Computed values

Mg2SrF6 in P-31m by DFT (r2SCAN) => principal component of the electric field gradient at the strontium site -2.84 ×10²¹ V/m², EFG asymmetry parameter η at the Sr site 0.00, modulus of the strontium nuclear quadrupole coupling e²Qq/h 21.0 MHz, highest nuclear quadrupole resonance frequency of strontium 3.49 MHz, principal component of the electric field gradient at the magnesium site 0.32 ×10²¹ V/m², EFG asymmetry parameter η at the Mg site 0.00
Ba2GeSb4S10 in P42/mbc by r²SCAN+rVV10 => principal component of the electric field gradient at the barium site -2.76 ×10²¹ V/m², EFG asymmetry parameter η at the Ba site 0.43, modulus of the barium nuclear quadrupole coupling e²Qq/h 15.7 MHz, highest nuclear quadrupole resonance frequency of barium 8.10 MHz, principal component of the electric field gradient at the germanium site -1.75 ×10²¹ V/m², EFG asymmetry parameter η at the Ge site 0.00
PtAgNaBr6 in P-31c by r²SCAN+rVV10 => principal component of the electric field gradient at the sodium site 0.31 ×10²¹ V/m², EFG asymmetry parameter η at the Na site 0.00, modulus of the sodium nuclear quadrupole coupling e²Qq/h 0.778 MHz, highest nuclear quadrupole resonance frequency of sodium 0.389 MHz, principal component of the electric field gradient at the silver site -1.23 ×10²¹ V/m², EFG asymmetry parameter η at the Ag site 0.00
Zn4MgLa2Si3 in P-4m2 by DFT (r2SCAN) => principal component of the electric field gradient at the lanthanum site -7.26 ×10²¹ V/m², EFG asymmetry parameter η at the La site 0.92, modulus of the lanthanum nuclear quadrupole coupling e²Qq/h 36.1 MHz, highest nuclear quadrupole resonance frequency of lanthanum 7.04 MHz, principal component of the electric field gradient at the magnesium site -2.31 ×10²¹ V/m², EFG asymmetry parameter η at the Mg site 0.00
CrWSi2 in P4mm by DFT (r2SCAN) => principal component of the electric field gradient at the tungsten site 0.15 ×10²¹ V/m², EFG asymmetry parameter η at the W site 0.00, principal component of the electric field gradient at the chromium site -2.61 ×10²¹ V/m², EFG asymmetry parameter η at the Cr site 0.00, modulus of the chromium nuclear quadrupole coupling e²Qq/h 9.48 MHz, highest nuclear quadrupole resonance frequency of chromium 4.74 MHz
C11H13ClN2O2 in P2_1 by r²SCAN+rVV10 => principal component of the electric field gradient at the chlorine site 3.13 ×10²¹ V/m², EFG asymmetry parameter η at the Cl site 0.93, modulus of the chlorine nuclear quadrupole coupling e²Qq/h 6.17 MHz, highest nuclear quadrupole resonance frequency of chlorine 3.51 MHz
YRbS4 in P4/nbm by DFT (r2SCAN) => principal component of the electric field gradient at the sulfur site 25.8 ×10²¹ V/m², EFG asymmetry parameter η at the S site 0.06, modulus of the sulfur nuclear quadrupole coupling e²Qq/h 43.4 MHz, highest nuclear quadrupole resonance frequency of sulfur 21.7 MHz
Ga6Ge5 in R-3c by DFT (r2SCAN) => principal component of the electric field gradient at the gallium site -6.71 ×10²¹ V/m², EFG asymmetry parameter η at the Ga site 0.53, modulus of the gallium nuclear quadrupole coupling e²Qq/h 27.7 MHz, highest nuclear quadrupole resonance frequency of gallium 14.5 MHz
Al2Co2LaB in P4/mmm by DFT (r2SCAN) => principal component of the electric field gradient at the lanthanum site -8.58 ×10²¹ V/m², EFG asymmetry parameter η at the La site 0.00, modulus of the lanthanum nuclear quadrupole coupling e²Qq/h 42.7 MHz, highest nuclear quadrupole resonance frequency of lanthanum 9.16 MHz, principal component of the electric field gradient at the cobalt site -3.05 ×10²¹ V/m², EFG asymmetry parameter η at the Co site 0.37
InBaKBr6 in P-31c by r²SCAN+rVV10 => principal component of the electric field gradient at the bromine site 24.0 ×10²¹ V/m², EFG asymmetry parameter η at the Br site 0.36, modulus of the bromine nuclear quadrupole coupling e²Qq/h 179 MHz, highest nuclear quadrupole resonance frequency of bromine 91.5 MHz
PaK5Se5 in C2/m by r²SCAN+rVV10 => principal component of the electric field gradient at the protactinium site 35.9 ×10²¹ V/m², EFG asymmetry parameter η at the Pa site 0.19
wurtzite lithium bromide in P6_3mc by DFT (r2SCAN) => principal component of the electric field gradient at the lithium site 0.00 ×10²¹ V/m², principal component of the electric field gradient at the bromine site -0.162 ×10²¹ V/m², EFG asymmetry parameter η at the Br site 0.00, modulus of the bromine nuclear quadrupole coupling e²Qq/h 1.21 MHz, highest nuclear quadrupole resonance frequency of bromine 0.604 MHz
SnRu3Sc2 in Cmmm by DFT (r2SCAN) => principal component of the electric field gradient at the scandium site -0.16 ×10²¹ V/m², EFG asymmetry parameter η at the Sc site 0.15, modulus of the scandium nuclear quadrupole coupling e²Qq/h 0.867 MHz, highest nuclear quadrupole resonance frequency of scandium 0.185 MHz, principal component of the electric field gradient at the tin site 7.98 ×10²¹ V/m², EFG asymmetry parameter η at the Sn site 0.30
Mo6V2Ta in P-1 by DFT (r2SCAN) => principal component of the electric field gradient at the tantalum site 2.67 ×10²¹ V/m², EFG asymmetry parameter η at the Ta site 0.33, modulus of the tantalum nuclear quadrupole coupling e²Qq/h 204 MHz, highest nuclear quadrupole resonance frequency of tantalum 43.3 MHz, principal component of the electric field gradient at the vanadium site 0.51 ×10²¹ V/m², EFG asymmetry parameter η at the V site 0.88
InZnCuTi in Pmmm by DFT (r2SCAN) => principal component of the electric field gradient at the titanium site -0.75 ×10²¹ V/m², EFG asymmetry parameter η at the Ti site 0.42, modulus of the titanium nuclear quadrupole coupling e²Qq/h 4.48 MHz, highest nuclear quadrupole resonance frequency of titanium 0.944 MHz, principal component of the electric field gradient at the copper site 1.92 ×10²¹ V/m², EFG asymmetry parameter η at the Cu site 0.36
vanadium monotelluride in P4/nmm by r²SCAN+rVV10 => principal component of the electric field gradient at the vanadium site -2.54 ×10²¹ V/m², EFG asymmetry parameter η at the V site 0.55, modulus of the vanadium nuclear quadrupole coupling e²Qq/h 3.19 MHz, highest nuclear quadrupole resonance frequency of vanadium 0.662 MHz, principal component of the electric field gradient at the tellurium site -7.85 ×10²¹ V/m², EFG asymmetry parameter η at the Te site 0.78
UMg2Li2S6 in C2/m by DFT (r2SCAN) => principal component of the electric field gradient at the lithium site -0.029 ×10²¹ V/m², EFG asymmetry parameter η at the Li site 0.01, modulus of the lithium nuclear quadrupole coupling e²Qq/h 0.028 MHz, highest nuclear quadrupole resonance frequency of lithium 0.014 MHz, principal component of the electric field gradient at the magnesium site 0.42 ×10²¹ V/m², EFG asymmetry parameter η at the Mg site 0.08
Sc8O3N5 in R-3m by DFT (r2SCAN) => principal component of the electric field gradient at the oxygen site 0.62 ×10²¹ V/m², EFG asymmetry parameter η at the O site 0.32, modulus of the oxygen nuclear quadrupole coupling e²Qq/h 0.383 MHz, highest nuclear quadrupole resonance frequency of oxygen 0.113 MHz
Bi4Sr8OF2 in I4/mmm by r²SCAN+rVV10 => principal component of the electric field gradient at the oxygen site 4.54 ×10²¹ V/m², EFG asymmetry parameter η at the O site 0.00, modulus of the oxygen nuclear quadrupole coupling e²Qq/h 2.81 MHz, highest nuclear quadrupole resonance frequency of oxygen 0.843 MHz, principal component of the electric field gradient at the fluorine site -2.74 ×10²¹ V/m², EFG asymmetry parameter η at the F site 0.00
Zn8Cu6Si in R-3 by DFT (r2SCAN) => principal component of the electric field gradient at the copper site -1.56 ×10²¹ V/m², EFG asymmetry parameter η at the Cu site 0.59, modulus of the copper nuclear quadrupole coupling e²Qq/h 8.32 MHz, highest nuclear quadrupole resonance frequency of copper 4.39 MHz, principal component of the electric field gradient at the silicon site 5.61 ×10²¹ V/m², EFG asymmetry parameter η at the Si site 0.00
LaY2NpO8 in P2/m by DFT (r2SCAN) => principal component of the electric field gradient at the lanthanum site -14.4 ×10²¹ V/m², EFG asymmetry parameter η at the La site 0.53, modulus of the lanthanum nuclear quadrupole coupling e²Qq/h 71.6 MHz, highest nuclear quadrupole resonance frequency of lanthanum 14.9 MHz, principal component of the electric field gradient at the yttrium site 7.30 ×10²¹ V/m², EFG asymmetry parameter η at the Y site 0.76
Y3PtAl3Si2 in P-62m by DFT (r2SCAN) => principal component of the electric field gradient at the silicon site -3.80 ×10²¹ V/m², EFG asymmetry parameter η at the Si site 0.00
Sn4Cu4Tm3 in Immm by DFT (r2SCAN) => principal component of the electric field gradient at the copper site -1.84 ×10²¹ V/m², EFG asymmetry parameter η at the Cu site 0.71, modulus of the copper nuclear quadrupole coupling e²Qq/h 9.76 MHz, highest nuclear quadrupole resonance frequency of copper 5.27 MHz
ScK2Si4O10F in I4/m by DFT (r2SCAN) => principal component of the electric field gradient at the potassium site 0.77 ×10²¹ V/m², EFG asymmetry parameter η at the K site 0.24, modulus of the potassium nuclear quadrupole coupling e²Qq/h 1.13 MHz, highest nuclear quadrupole resonance frequency of potassium 0.569 MHz, principal component of the electric field gradient at the scandium site 2.82 ×10²¹ V/m², EFG asymmetry parameter η at the Sc site 0.00